{"compound": "GaBP2", "space_group": "R3m", "system": "-1% uniaxial strain along [0001]", "method": "PBEsol", "strain-induced change in total energy [meV per atom]": 1.316, "axial stress under uniaxial loading (tensile positive) [GPa]": -2.647}
{"compound": "InAlPAs", "space_group": "R3m", "system": "-1% biaxial strain in the (10-10) plane", "method": "PBEsol", "strain-induced change in total energy [meV per atom]": 2.020, "average in-plane stress (tensile positive) [GPa]": -1.341}
{"compound": "MgCu2", "space_group": "Fd-3m", "system": "-0.75% biaxial strain in the (111) plane", "method": "EAM (force field)", "strain-induced change in total energy [meV per atom]": 0.912, "average in-plane stress (tensile positive) [GPa]": -1.300}
{"compound": "Se (selenium)", "space_group": "Pm-3m, No. 221", "system": "+3.6% isotropic strain within the (001) plane", "method": "MACE-MPA-0 (machine-learned potential)", "strain-induced change in total energy [meV per atom]": 19.13, "average in-plane stress (tensile positive) [GPa]": 3.712}
{"compound": "TaAl5", "space_group": "R-3c, No. 167", "system": "under uniaxial strain of +2.25% in the [0001] direction, other dimensions fixed", "method": "LDA", "remark": "doubtful", "strain-induced change in total energy [meV per atom]": 6.677}
{"compound": "CuPt-ordered InGaP2", "space_group": "R3m, No. 160", "system": "under uniaxial strain of +1.5% in the [0001] direction, other dimensions fixed", "method": "GFN1-xTB (tight binding)", "strain-induced change in total energy [meV per atom]": 2.253, "axial stress under uniaxial loading (tensile positive) [GPa]": 1.972}
{"compound": "Ti3CN2", "space_group": "P-3m1, No. 164", "system": "+0.5% isotropic strain within the (11-20) plane", "method": "PBE", "strain-induced change in total energy [meV per atom]": 0.858, "average in-plane stress (tensile positive) [GPa]": 2.800}
{"compound": "SnPtS4", "space_group": "C2/m, No. 12", "system": "+3% isotropic strain within the (001) plane", "method": "optB88-vdW", "strain-induced change in total energy [meV per atom]": 11.88, "average in-plane stress (tensile positive) [GPa]": 2.744}
{"compound": "TaNbCN", "space_group": "P-6, No. 174", "system": "+1% strain applied along the [0001] axis", "method": "PET-OMat-S (machine-learned potential)", "strain-induced change in total energy [meV per atom]": 1.785, "axial stress under uniaxial loading (tensile positive) [GPa]": 4.987}
{"compound": "Zn2SSe", "space_group": "P3m1, No. 156", "system": "+3% isotropic strain within the (0001) plane", "method": "SevenNet-0 (machine-learned potential)", "strain-induced change in total energy [meV per atom]": 14.14, "average in-plane stress (tensile positive) [GPa]": 3.316}
{"compound": "SnGeTe2", "space_group": "R3m", "system": "+2% biaxial strain in the (0001) plane, other dimensions held", "method": "PBEsol", "strain-induced change in total energy [meV per atom]": 7.228, "average in-plane stress (tensile positive) [GPa]": 2.011}
{"compound": "SrPbTi2O6", "space_group": "I-42m, No. 121", "system": "+2% strain applied along the [001] axis", "method": "SevenNet-l3i5+D3(BJ) (machine-learned potential)", "strain-induced change in total energy [meV per atom]": 3.320, "axial stress under uniaxial loading (tensile positive) [GPa]": 4.295}
{"compound": "Sc4AlN5", "space_group": "R-3m, No. 166", "system": "-1.2% isotropic strain within the (0001) plane", "method": "PBEsol", "strain-induced change in total energy [meV per atom]": 5.207, "average in-plane stress (tensile positive) [GPa]": -6.564}
{"compound": "SiGe15", "space_group": "P3m1, No. 156", "system": "+2% isotropic strain within the (0001) plane", "method": "GFN1-xTB (tight binding)", "strain-induced change in total energy [meV per atom]": 8.106, "average in-plane stress (tensile positive) [GPa]": 2.574}
{"compound": "RuCoNiGe6", "space_group": "P3m1", "system": "+5.4% shear strain between [1-100] and [0001]", "method": "PET-MAD-S 1.6 (machine-learned potential)", "strain-induced change in total energy [meV per atom]": 5.054, "shear stress τ [GPa]": 2.025}
{"compound": "CaMgGe", "space_group": "F-43m, No. 216", "system": "-2% isotropic strain within the (111) plane", "method": "PBE+D3", "strain-induced change in total energy [meV per atom]": 5.482, "average in-plane stress (tensile positive) [GPa]": -1.776}
{"compound": "Ni2PCl", "space_group": "P-4m2, No. 115", "system": "+1.6% isotropic strain within the (110) plane", "method": "PET-OMat-S (machine-learned potential)", "strain-induced change in total energy [meV per atom]": 2.623, "average in-plane stress (tensile positive) [GPa]": 1.659}
{"compound": "Ta3Al3C5", "space_group": "P63/mmc, No. 194", "system": "+0.5% strain applied along the [1-100] axis", "method": "MACE-MPA-0 (machine-learned potential)", "strain-induced change in total energy [meV per atom]": 0.329, "axial stress under uniaxial loading (tensile positive) [GPa]": 1.876}
{"compound": "Hf2Zr2Se4Te3S", "system": "ultrathin sheet, uniaxial ε = +2% along the shortest lattice translation", "method": "CHGNet 0.3.0 (machine-learned potential)", "strain-induced change in total energy [meV per atom]": 0.862, "σ_2D (uniaxial, tensile positive) [N/m]": 0.338}
{"compound": "marcasite-type nickel diantimonide", "system": "-2.4% isotropic strain within the (001) plane", "method": "MACE-MPA-0 (machine-learned potential)", "strain-induced change in total energy [meV per atom]": 13.15, "average in-plane stress (tensile positive) [GPa]": -4.317}
{"compound": "Sc2AlGaSiO8", "space_group": "Cm, No. 8", "system": "-1% isotropic strain within the (010) plane", "method": "PET-MAD-S 1.6 (machine-learned potential)", "strain-induced change in total energy [meV per atom]": 2.369, "average in-plane stress (tensile positive) [GPa]": -3.718}
{"compound": "In4GaSb5", "space_group": "R3m", "system": "+1% uniaxial strain along [11-20]", "method": "PET-OMAD-S (machine-learned potential)", "strain-induced change in total energy [meV per atom]": 0.557, "axial stress under uniaxial loading (tensile positive) [GPa]": 0.535}
{"compound": "cubic perovskite BaMoO3", "space_group": "Pm-3m", "system": "-1% biaxial strain in the (110) plane", "method": "MACE-MPA-0 (machine-learned potential)", "strain-induced change in total energy [meV per atom]": 1.927, "average in-plane stress (tensile positive) [GPa]": -2.180}
{"compound": "CoNiAl2", "space_group": "P4/mmm", "system": "+4.5% shear strain between [100] and [001]", "method": "MEAM (force field)", "strain-induced change in total energy [meV per atom]": 9.340, "shear stress τ [GPa]": 5.633}